Computed values

Calculations on Al4Se3S (No. 156) with PBE+D3(BJ) yield a C13 of 10.10 GPa, a C33 of 35.49 GPa and a C44 of 9.01 GPa.